Calculated properties

reaction Ir(C2H4)2(Cp)* → Ir(C2H4)(Cp)* + C2H4* on Ir(211) precovered with 1.6 (Cp) per nm², slab cell with a surface area of 1.82 nm² | rev-vdW-DF2 (remark: this method missed its lab check on clean surfaces' barriers) | energy of the transition state relative to the gas-phase reactant -2.53 eV
CH₃OH* → CH₂OH* + H* on Rh(111) precovered with 1.3 hfac nm⁻², 1.57 nm² cell, hfac: hexafluoroacetylacetonate | RPBE//rev-vdW-DF2 (remark: any barrier to entering the layer is left out) | energy of the transition state relative to the gas-phase reactant 0.61 eV
reaction Ru(cod)(CO)3* → Ru(cyclo[CCH2CH2CHCHCH2CH2CH])(CO)3* + H* on Ru(0001) precovered with 7.5 CO per nm², 1.59 nm² cell, cod: 1,5-cyclooctadiene | rev-vdW-DF2 (remark: this method missed its lab check on clean surfaces' barriers) | energy of the transition state relative to the gas-phase reactant -3.10 eV | energy of the transition state less that on the clean surface, both relative to the gas 0.65 eV
reaction Mo(CH2CHCH2)Cp(CO)2* → MoCp(CO)2* + CH2CHCH2* on Mo(321) precovered with 10.8 NH per nm², slab cell with a surface area of 1.67 nm² | r²SCAN+rVV10//rev-vdW-DF2 (remark: the same calculation in rev-vdW-DF2 missed its lab check on clean surfaces' barriers; only an estimate, as no saddle converged) | energy of the transition state relative to the gas-phase reactant 0.43 eV